{"compound": "Sc2Ni3Ge", "space_group": "R-3m, #166", "method": "r2SCAN", "Ge 4p orbital occupancy per atom": 3.3, "centre of gravity of the occupied Ge 4p states with respect to the Fermi energy [eV]": -4.10}